When the reaction [C2H5O]* + Hf(NEtMe)4 → NEtMe* + [C2H5O]Hf(NEtMe)3 (Hf(NEtMe)4 = tetrakis(ethylmethylamido)hafnium) at a full inhibitor layer of ethanol (bound by EtOH + OH* → C2H5O* + H2O; 5.9 per nm²) on amorphous HfO2 with 6.7 OH per nm² (1.19 nm² cell) is calculated with rev-vdW-DF2//r2SCAN+rVV10 (remark: not checked against measurements; one patch of a glass that a learned potential made), the reaction energy (from the separated reactants to the adsorbed products) is -0.10 eV and the reaction energy (from the separated reactants to the separated products) is 0.40 eV.
When the reaction N-H* + MoOCl4 → N-MoOCl3* + HCl on TiN(111) fully covered by NH groups sitting where the next N atoms would be (0.93 nm² cell) is calculated with rev-vdW-DF2//r2SCAN+rVV10 (remark: not checked against measurements), the reaction energy (from the separated reactants to the separated products) is -0.54 eV and the reaction energy (from the separated reactants to the separated products, with the surface annealed) is -1.13 eV.
When the reaction O-[C4H12NSi]* + Mo(NMe2)4 → O-Mo(NMe2)3* + [C4H12NSi]NMe2 (Mo(NMe2)4 = tetrakis(dimethylamido)molybdenum) at a full inhibitor layer of bis(dimethylamino)dimethylsilane (bound by SiMe2(NMe2)2 + H* → SiC4H12N* + C2H7N; 2.1 per nm²) on amorphous SiO2 with 4.1 OH per nm² (1.45 nm² cell) is calculated with ωB97M-V//r2SCAN+rVV10 (remark: not checked against measurements; its electronic state is in doubt; one patch of a glass that a learned potential made; the slab has a lower form), the reaction energy (from the separated reactants to the adsorbed products) is 0.64 eV.
We ran optB88-vdW//r2SCAN+rVV10 on the reaction [C5H14NSi]* + Cu(hfac)2 → hfac* + [C5H14NSi]Cu(hfac)* (Cu(hfac)2 = bis(hexafluoroacetylacetonato)copper) at a full inhibitor layer of (dimethylamino)trimethylsilane (bound by SiMe3(NMe2) → SiC5H14N* + ½ H2; 1.9 per nm²) on bare ruthenium(0001) (1.57 nm² cell) (remark: not checked against measurements) and found that its reaction energy (from the separated reactants to the adsorbed products) is -1.85 eV.
When the reaction [C4H9S]* + MoOCl4 → Cl* + [C4H9S]MoOCl3* at a full inhibitor layer of butanethiol (bound by BuSH → C4H9S* + ½ H2; 6.1 per nm²) on bare tungsten(110) (1.48 nm² cell) is calculated with rev-vdW-DF2//r2SCAN+rVV10 (remark: not checked against measurements), the reaction energy (from the separated reactants to the adsorbed products) is -0.13 eV and the reaction energy (from the separated reactants to the separated products) is 1.98 eV.